Calculated properties

Crystal; System; Method; Remark; Result
fluorinated bixbyite In2O3(111), with 3.4 bridging F per nm², after adsorbing 4.5 HF per nm²; 1.78 nm² cell; r2SCAN+rVV10; "a rebuilt layer, which a real surface needn't reach; from a provisional projection"; "average ICOHP of uncleaved oxygen–indium back bonds before the surface is modified (raised surface O with 2 added H attached) -4.10 eV; average ICOHP of the intact O–In back bonds after modification for a lifted surface O atom bonded to 2 added H -3.17 eV"
InP(110) slab with 8.2 HF per nm² adsorbed on its originally bare surface; 1.47 nm² slab cell; r2SCAN+rVV10; "a rebuilt layer, which a real surface needn't reach; from a provisional projection"; "⟨ICOHP⟩ of intact P–In back bonds, before modification, surface P sites taking up 2 added H -5.07 eV; mean ICOHP of remaining phosphorus–indium back bonds after the modification at surface P attached to 2 added H -4.74 eV"